- anatase (titanium(IV) oxide), Mn atom occupying a Ti lattice site (Mn<sub>Ti</sub>), charge +1, spin 2, about Cs symmetry, nucleus: Ti with 6 O at 1.91 to 1.99 Å, 3.0 Å from the atom with the most spin: PBEsol on HSE06 geometries (remark: a lower, rearranged state exists; a state with opposed spins is lower; the ground state is unsure; not a gapped ground state in this method) integrated spin magnetization in the atom's Voronoi volume 0.015 electrons
- monoclinic zirconium(IV) oxide [P2<sub>1</sub>/c], N–N complex (N<sub>O</sub>–N<sub>O</sub>), charge +2, spin 1, on the O site with 3 Zr at a mean 2.09 Å and the O site with 3 Zr at a mean 2.09 Å, about C1 symmetry, nucleus: Zr with 5 O at 2.03 to 2.17 Å and 2 N at 2.23 to 2.38 Å, 2.23 Å from the atom with the most spin: PBEsol on HSE06 geometries (remark: the ground state is unsure) integrated spin magnetization in the atom's Voronoi volume 0.111 electrons
- HfO2 [Pca21], Mg on Hf's site next to Ta on Hf's site, charge -2, spin 1/2, about C1 symmetry, nucleus: Hf with 7 O at 1.98 to 2.27 Å, 3.88 Å from the atom with the most spin: HSE (remark: the electron may be partly the host's own) integrated spin magnetization in the atom's Voronoi volume 0.005 electrons, d-orbital spin population in the atom's PAW sphere 0.005 electrons
- wurtzite aluminium nitride [P6<sub>3</sub>mc], Be–vacancy complex (Be<sub>Al</sub>–V<sub>N</sub>), charge +1, spin 1/2, about Cs symmetry, nucleus: Al with 4 N at 1.88 to 1.91 Å, 3.0 Å from the atom with the most spin, mean of 2 alike: HSE integrated spin magnetization in the atom's Voronoi volume 0.004 electrons, net s-electron spin within the atom's projector augmented-wave sphere 0.001 electrons, p contribution to the site's PAW-sphere spin magnetisation 0.002 electrons, d-orbital spin population in the atom's PAW sphere 0.001 electrons
- α-gallium mononitride, Ca atom occupying a Ga lattice site (Ca<sub>Ga</sub>), charge +1, spin 1, about Cs symmetry, nucleus: Ga with 4 N at 1.93 to 1.95 Å, 4.68 Å from the atom with the most spin, mean of 2 alike: r2SCAN on HSE06 geometries integrated spin magnetization in the atom's Voronoi volume 0.003 electrons
- h-boron nitride [P6<sub>3</sub>/mmc], B–Mg complex (B<sub>N</sub>–Mg<sub>B</sub>), at the measured lattice, charge +2, spin 1/2, about Cs symmetry, nucleus: Mg with 3 N at 2.15 to 2.18 Å and 1 B at 2.28 Å, part of the defect, 2.28 Å from the atom with the most spin: HSE integrated spin magnetization in the atom's Voronoi volume 0.067 electrons, net s-electron spin within the atom's projector augmented-wave sphere 0.010 electrons, p contribution to the site's PAW-sphere spin magnetisation 0.004 electrons, d-orbital spin population in the atom's PAW sphere 0.005 electrons
- beta-trisilicon tetranitride, Ge–Hf complex (Ge<sub>Si</sub>–Hf<sub>Si</sub>), charge -1, spin 1/2, about C1 symmetry, nucleus: Si with 4 N at 1.68 to 1.78 Å, 2.89 Å from the atom with the most spin, the higher in isotropic coupling's size of 2 such: PBEsol on HSE06 geometries (remark: this charge is never the stable one) integrated spin magnetization in the atom's Voronoi volume 0.107 electrons
- zinc blende gallium monoarsenide [F-43m], Si–Si complex (Si<sub>As</sub>–Si<sub>As</sub>), charge -1, spin 1/2, about C2v symmetry, nucleus: Si with 4 Ga at 2.38 to 2.44 Å, part of the defect and with the most spin, mean of 2 alike: HSE (remark: probably depends on the cell's size) integrated spin magnetization in the atom's Voronoi volume 0.147 electrons, net s-electron spin within the atom's projector augmented-wave sphere 0.002 electrons, p contribution to the site's PAW-sphere spin magnetisation 0.064 electrons, d-orbital spin population in the atom's PAW sphere 0.002 electrons
- 4H-carborundum, In atom occupying a Si lattice site (In<sub>Si</sub>), 4H polytype, charge 0, spin 1/2, on the hexagonal site of Si, about C1 symmetry, nucleus: C with 4 Si at 1.88 to 1.89 Å, 6.39 Å from the atom with the most spin: r2SCAN on HSE06 geometries integrated spin magnetization in the atom's Voronoi volume 0.074 electrons
- rutile SnO2 [P42/mnm], Ga on Sn's site next to Sb on Sn's site, charge +1, spin 1/2, about Cs symmetry, nucleus: Sn with 6 O at 2.03 to 2.21 Å, 2.21 Å from the atom with the most spin: HSE integrated spin magnetization in the atom's Voronoi volume -0.006 electrons, net s-electron spin within the atom's projector augmented-wave sphere -0.003 electrons, p contribution to the site's PAW-sphere spin magnetisation -0.006 electrons, d-orbital spin population in the atom's PAW sphere -0.003 electrons, f-electron spin density integrated over the atomic PAW sphere 0.001 electrons
- HfZrO<sub>4</sub> (hafnium zirconate) [Pc], W–vacancy complex (W<sub>Hf</sub>–V<sub>Hf</sub>), polar orthorhombic phase, Hf and Zr in alternate (001) planes, charge -3, spin 1/2, about C1 symmetry, nucleus: Zr with 7 O at 2.04 to 2.27 Å, 3.49 Å from the atom with the most spin: DD-PBE0 on HSE06 geometries integrated spin magnetization in the atom's Voronoi volume 0.004 electrons
- α-aluminum(III) oxide [R-3c], vanadium atom occupying an Al lattice site, charge +1, spin 1/2, about C1 symmetry, nucleus: V with 6 O at 1.80 to 2.00 Å, part of the defect and with the most spin: r2SCAN on HSE06 geometries integrated spin magnetization in the atom's Voronoi volume 0.958 electrons